DFT results

An O atom (bonded to 1 In and 3 Zn; 3.50 Å from the defect) at interstitial H (charge +1; as a hydroxyl; nearest metals Zn at 2.4 Å, Zn at 2.5 Å, Zn at 2.5 Å, In at 2.7 Å and Ga at 2.9 Å) in amorphous InGaZnO4 was studied in HSE06 on r2SCAN geometries (remark: such values missed their lab check; a learned potential made the glass), where its electric quadrupole coupling constant C_Q of the O-17 nucleus equals -2.37 MHz.